Computed values

Q: What does rev-vdW-DF2 give for NbMoN2 (Pmma) (remark: doubtful: it includes the strain energy of another functional's geometry)?
A: The total energy with respect to the P$\bar{3}$m1 configuration with 25% unlike-atom pairs is -6.266 meV per atom.

Task: estimate the r2SCAN result for ordered PtS$_{0.5}$Se$_{1.5}$ (P$\bar{3}$m1, No. 164) (P$\bar{3}$m1 configuration, 12% heteroatomic pairs) (remark: doubtful: it includes the strain energy of another functional's geometry).
Answer: total energy with respect to the P$\bar{3}$m1 configuration with 25% unlike-atom pairs -0.822 meV per atom

Q: What does SevenNet-l3i5 (machine-learned potential) give for ZrMoN$_{2}$ (Pnnm, No. 58)?
A: The total energy with respect to the P$\bar{3}$m1 configuration with 25% unlike-atom pairs is -24.04 meV per atom.